| Crystal | Space group | Case | Functional | Mean screening shift of the B 1s core level [eV] |
|---|---|---|---|---|
| Cr2VBO6 | Pna21 | element: B | r2SCAN meta-GGA | 2.14 |